Simulation summary

crystal; system; theory; remark; result
α-cristobalite SiO2(101) with 4.9 single silanols per nm²; "band of the bend of OH bonded to Si (mixed with the motion of the slab's own bonds; the lower in wavenumber of 2 such; 2 modes per cell) at the reacting site after the step O-SiMe3* + ZrCl4 → O-ZrCl3* + SiMe3Cl (earlier: SiMe3(NMe2) binds at O-H and loses NMe2 as HNMe2), 1.6 nm² cell"; r2SCAN+rVV10; "such values missed their lab check in r2SCAN+rVV10; the product may have lower forms; less sure, as it couples to atoms that were held"; harmonic band position averaged over modes with intensities as weights 863 cm^-1
Si(100)-(2×1) with coadsorbed NH2 and H (one pair per dimer, all NH2 along one edge of the dimer row); "band of the antisymmetric deformation of CH3 bonded to C (mixed with the antisymmetric deformation of CH3 bonded to N; scissor of CH2 bonded to C and N; 7 modes per cell) at the reacting site after the step N-H* + Hf(NEtMe)4 → N-Hf(NEtMe)3* + HNEtMe, 1.2 nm² cell"; r2SCAN+rVV10; the product may have lower forms; "harmonic band position averaged over modes with intensities as weights 1485 cm^-1; harmonic frequency with H replaced by D 1066 cm^-1"